We ran RPBE on a (100) film of Pt2GeSi (about 8 Å thick ({110} on the underlying tetragonal axes), with Sn for the outermost Ge) and found that its DOS near EF (about ±0.2 eV) is 0.360 states/eV per atom.